Computed values

formula  symmetry  case  functional  remark  result  observed
AsBrCd2  P3m1, No. 156  -  PET-OMat-S+D3(BJ) (machine-learned potential)  doubtful: the cell is unstable against strain in DFT  shear modulus (Hill average) 7.58 GPa; Young's modulus (Hill average) 20.91 GPa; elastic constant C11 59.90 GPa; elastic constant C12 38.00 GPa; elastic constant C13 12.68 GPa; elastic constant C33 35.00 GPa  -
CsCl-type MgSc  -  -  PET-OMat-S (machine-learned potential)  -  shear modulus (Hill average) 23.34 GPa; Young's modulus (Hill average) 60.05 GPa; elastic constant C11 56.20 GPa; elastic constant C12 42.24 GPa; elastic constant C44 49.15 GPa; Poisson's ratio (Hill average) 0.287  -
ordered Mg0.5Zn0.5Te  R3m, No. 160  -  MACE-MPA-0 (machine-learned potential)  -  shear modulus (Hill average) 15.92 GPa; Young's modulus (Hill average) 42.20 GPa; elastic constant C11 65.31 GPa; elastic constant C12 29.19 GPa; elastic constant C13 24.92 GPa; elastic constant C33 74.51 GPa  -
beta-HgS  -  -  GGA-PBE  -  shear modulus (Hill average) 15.35 GPa; Young's modulus (Hill average) 41.81 GPa; elastic constant C11 61.23 GPa; elastic constant C12 45.31 GPa; elastic constant C44 23.78 GPa; Poisson's ratio (Hill average) 0.362  C11 = 81.3 GPa (β, 300 K), C12 = 62.2 GPa (cubic), C44 = 26.4 GPa (cubic)
ScSbO4  I-4  -  SevenNet-l3i5 (machine-learned potential)  -  shear modulus (Hill average) 10.02 GPa; Young's modulus (Hill average) 25.61 GPa; elastic constant C11 34.59 GPa; elastic constant C12 5.20 GPa; elastic constant C13 15.76 GPa; elastic constant C33 31.84 GPa  -
ordered W0.5Mo0.5O3  P21/m, No. 11  -  PET-MAD-S 1.6 (machine-learned potential)  -  shear modulus (Hill average) 76.32 GPa; Young's modulus (Hill average) 187.3 GPa  -
ZrPdSn  F-43m  -  revPBE  -  shear modulus (Hill average) 54.17 GPa; Young's modulus (Hill average) 140.2 GPa; elastic constant C11 173.4 GPa; elastic constant C12 83.70 GPa; elastic constant C44 61.47 GPa  -
ordered In0.2Al0.8N  R3m, No. 160  -  SevenNet-0 (machine-learned potential)  -  shear modulus (Hill average) 87.12 GPa; Young's modulus (Hill average) 226.1 GPa; elastic constant C11 320.7 GPa; elastic constant C12 120.5 GPa; elastic constant C13 101.7 GPa; elastic constant C33 389.3 GPa  -
RhMg  Pm-3m  on the lattice of RhAl  MACE-MPA-0 (machine-learned potential)  -  shear modulus (Hill average) 78.80 GPa; Young's modulus (Hill average) 207.8 GPa; elastic constant C11 268.1 GPa; elastic constant C12 151.6 GPa; elastic constant C44 96.52 GPa; Poisson's ratio (Hill average) 0.318  -
Al2LuO6Y  P3m1, No. 156  -  SevenNet-l3i5 (machine-learned potential)  -  shear modulus (Hill average) 43.26 GPa; Young's modulus (Hill average) 110.5 GPa; elastic constant C11 263.6 GPa; elastic constant C12 115.0 GPa; elastic constant C13 44.78 GPa; elastic constant C33 56.48 GPa  -
AsLi2O6Ta  R3, No. 146  -  MACE-MPA-0 (machine-learned potential)  -  shear modulus (Hill average) 110.1 GPa; Young's modulus (Hill average) 264.2 GPa; elastic constant C11 275.1 GPa; elastic constant C12 50.84 GPa; elastic constant C13 96.29 GPa; elastic constant C33 294.0 GPa  -
Hf2MoN3  P-3m1  -  PET-MAD-S 1.6 (machine-learned potential)  -  shear modulus (Hill average) 95.51 GPa; Young's modulus (Hill average) 253.4 GPa; elastic constant C11 360.9 GPa; elastic constant C12 196.2 GPa; elastic constant C13 173.0 GPa; elastic constant C33 383.2 GPa  -